Compound  Symmetry  Method  Remark  Heat of formation [eV/atom]  observed
Cs2AgBiCl6 double perovskite  Fm-3m  GGA-PBE  -  -1.39  -
Sc4GaN5  I4/mmm  SevenNet-l3i5 (machine-learned potential)  -  -1.56  -
PbSi4CGe4  Imm2  GGA-PBE  -  0.32  -
SiC  P-6m2  GGA-PBEsol  doubtful: it includes the strain energy of another functional's geometry  0.97  SiC (phase not stated): formation enthalpy -65.3 kJ/mol (298 K)
AlIn3As4  P-43m  PET-OMat-S (machine-learned potential)  -  -0.29  -
GeC  P63/mmc  vdW-DF-cx  doubtful: it includes the strain energy of another functional's geometry  1.25  -
TaNbS5  Amm2  r²SCAN  doubtful: it includes the strain energy of another functional's geometry  -0.72  -
CdCu3O4  P3m1  GGA-PBE  -  -0.49  -